First-principles data

| Compound | Symmetry | Case | Functional | Remark | Result |
|---|---|---|---|---|---|
| the gas-phase abstraction MoF6 + GeH3 → MoF5 + GeH3F | - | - | ωB97M-V//ωB97X-D3(BJ) | this method missed its lab check on transition metals' reaction enthalpies | H(products) − H(reactants) at 298 K -183.5 kJ/mol; Gibbs free energy of reaction at 100 °C and 1 bar -196.6 kJ/mol; Gibbs free energy of reaction at 200 °C and 1 bar -199.8 kJ/mol; Gibbs free energy of reaction at 300 °C and 1 bar -202.8 kJ/mol; Gibbs free energy of reaction at 400 °C and 1 bar -205.7 kJ/mol |
| Ga-Zn-O in the amorphous phase (Ga:Zn at. ratio 1:2) | - | O atom (bonded to 2 Ga and 1 Zn; 3.69 Å from the defect) at interstitial H (charge +1; as a hydroxyl; nearest metals Ga at 2.2 Å, Ga at 2.4 Å, Zn at 2.5 Å, Zn at 2.7 Å and Zn at 2.9 Å) | r²SCAN | such values missed their lab check; a learned potential made the glass | oxygen-17 quadrupolar coupling C_Q 4.56 MHz; quadrupole asymmetry parameter η 0.64 |
| orthorhombic diantimony triselenide | Pnma | C at an interstitial site | r2SCAN+rVV10 with HSE06 band edges | a lower state may be missing | ZPL position for electron capture by a center of charge +4 0.80 eV; relaxation energy for electron capture in charge state +4 0.24 eV; average phonon energy ⟨ħω⟩ for electron trapping at a defect of charge +4 22 meV; lower bound on the Huang–Rhys factor S for electron capture in charge state +4 10.9; configuration-coordinate crossing-point barrier for electron capture by the +4 charge state 0.32 eV; emission linewidth at room temperature for electron capture by the +4 charge state 0.27 eV |
| gaseous TaCl4(OPh) | - | name: tetrachloro(phenoxo)tantalum | G0W0@ωB97X-D3(BJ)//ωB97X-D3(BJ) | not checked against measurements | electron binding energy of occupied level 13, numbered downward from the highest with degenerate levels taken together 14.4 eV; electron binding energy of occupied level 14, numbered downward from the highest with degenerate levels taken together 15.1 eV; electron binding energy of occupied level 15, numbered downward from the highest with degenerate levels taken together 15.1 eV; electron binding energy of occupied level 16, numbered downward from the highest with degenerate levels taken together 15.5 eV; electron binding energy of occupied level 17, numbered downward from the highest with degenerate levels taken together 16.2 eV; electron binding energy of occupied level 18, numbered downward from the highest with degenerate levels taken together 17.0 eV |